First-principles data

| Crystal | Space group | System | Functional | Result |
|---|---|---|---|---|
| Al3Cu | Pm-3m | - | PBE | lowest optical-branch frequency at the BZ center (negative for an imaginary mode) 108.7 cm⁻¹ |
| LuNaO2 | R-3m | - | r2SCAN | lowest optical-branch frequency at the BZ center (negative for an imaginary mode) 137.1 cm⁻¹ |
| GeSi2 | Imm2 | +1.6% biaxial strain in (001), no Poisson relaxation | r2SCAN | lowest optical-branch frequency at the BZ center (negative for an imaginary mode) 109.2 cm⁻¹ |
| ZrHfSiO6 | P3m1 | - | CHGNet 0.3.0 (machine-learned potential) | lowest optical-branch frequency at the BZ center (negative for an imaginary mode) -410.3 cm⁻¹ |
| WMoSe3Te | P3m1 | - | LDA | lowest optical-branch frequency at the BZ center (negative for an imaginary mode) 31.08 cm⁻¹ |
| hcp Hf | P63/mmc | - | PET-MAD-S 1.6 (machine-learned potential) | lowest optical-branch frequency at the BZ center (negative for an imaginary mode) 81.52 cm⁻¹ |
| SnAgNaBaSe4 | C2 | at a pressure of 1 GPa | r²SCAN+D3(BJ) | lowest optical-branch frequency at the BZ center (negative for an imaginary mode) 30.12 cm⁻¹; average electronic part of the relative permittivity 6.100; isotropically averaged refractive index n(λ → ∞) 2.470 |
| half-Heusler FeTaSb | F-43m | -3% [110] uniaxial strain | PBE | lowest optical-branch frequency at the BZ center (negative for an imaginary mode) 172.1 cm⁻¹; average electronic part of the relative permittivity 21.36; isotropically averaged refractive index n(λ → ∞) 4.622 |
| Cd2PbSSe2 | P-3m1 | +2.4% (0001) biaxial strain | PBE | lowest optical-branch frequency at the BZ center (negative for an imaginary mode) -51.77 cm⁻¹ |
| In5P2As3 | R3m | - | PET-OMat-S (machine-learned potential) | lowest optical-branch frequency at the BZ center (negative for an imaginary mode) 33.28 cm⁻¹ |
| BaSi2 | P6/mmm | - | PBEsol | lowest optical-branch frequency at the BZ center (negative for an imaginary mode) -80.85 cm⁻¹ |
| 2H-WSe2 | P63/mmc | -3% (0001) biaxial strain | PBE+D3(BJ) | lowest optical-branch frequency at the BZ center (negative for an imaginary mode) 28.19 cm⁻¹; average electronic part of the relative permittivity 13.25 |
| InSbSTe2 | R3m | - | LDA | lowest optical-branch frequency at the BZ center (negative for an imaginary mode) 53.40 cm⁻¹ |
| Sc3Y2N5 | I4/mmm | - | PET-OMAD-S (machine-learned potential) | lowest optical-branch frequency at the BZ center (negative for an imaginary mode) 119.2 cm⁻¹ |
| InAlO3 | P63/mmc | -1% biaxial strain in the (10-10) plane | PBE | lowest optical-branch frequency at the BZ center (negative for an imaginary mode) 91.15 cm⁻¹ |
| Li3LaBi2 | P-3m1 | +1% biaxial strain in the (0001) plane | PBEsol | lowest optical-branch frequency at the BZ center (negative for an imaginary mode) 63.41 cm⁻¹ |